Calculated properties

substrate-free film of 6 cation layers cut parallel to (10-10) from a wurtzite-type AlN crystal (P63mc), 3x2 cell, bare film, Ga-doped at 1 Al sites, cell area 92 Å², dopants in the 2nd cation layer by r²SCAN+rVV10 (remark: this method missed its lab check) => Ga segregation energy relative to the film centre, negative when favourable -0.037 eV per Ga
polar o-phase (Pca21) Hf0.5Zr0.5O2 (100) film with 6 layers of metal ions and vacuum on both sides, polar c axis, alternate Hf and Zr layers, 1 × 2 in-plane cell, bare surfaces, 2 Ga-for-Hf substitution and 1 O vacancy per 51 Å² cell, dopants in the next-to-outermost cation plane at the face that had the lower vacuum level before doping by LDA on r²SCAN+rVV10 geometries (remark: the same calculation in r2SCAN+rVV10 missed its lab check; the doped film is only metastable; the doped film is only metastable with the dopants in the middle) => Ga segregation energy relative to the film centre, negative when favourable -0.578 eV per Ga